Calculated properties

Task: estimate the DFT-PBEsol result for Ru$_{2}$Ni$_{7}$PtPd$_{2}$ intermetallic (space group I4mm).
Answer: energy of mixing from RuPt4Pd and RuNi4Pd in the P4/mmm structure -13.61 meV/atom, Poisson's ratio (Hill average) 0.310, longitudinal speed of sound in a polycrystal 5.715 km/s, transverse speed of sound in a polycrystal 3.000 km/s and elastic Debye temperature 436.0 K